{"formula": "hydroxylated (010) surface of β-Ga2O3 with OH densities of 5.8 nm⁻² (terminal) and 5.8 nm⁻² (bridging)", "case": "surface Ga atom (bonded to 4 O, and to O of the adsorbate; 1.9 Å below the adsorbate-free surface's top heavy atom) beside the adsorbed product of the step OH* + EtOH → OEt* + H2O, coverage 0.73 per nm²", "xc": "HSE06 ΔSCF on r2SCAN+rVV10 geometries", "remark": "its lab check passed, but had no case like this; its calibration, in a metal, may not carry over; the product may have lower forms", "Ga 2p3/2 binding energy (referenced to the vacuum level of the adsorbate-free surface, calibrated to one measured line) [eV]": 1122.74}